Calculated properties

Al(CH3CH(CH2)CH3)Br adsorbed on Al-terminated D023-ZrAl3(110) by rev-vdW-DF2 => closest Al(ads)–Zr(surf) contact 2.80 Å, shortest bond between an Al atom of the adsorbate and an Al atom of the surface 2.85 Å, closest Br(ads)–Al(surf) contact 2.56 Å, intra-adsorbate Al–Br bond length 2.57 Å, intra-adsorbate Al–C bond length 1.99 Å, longest C-C bond length in the adsorbate 1.54 Å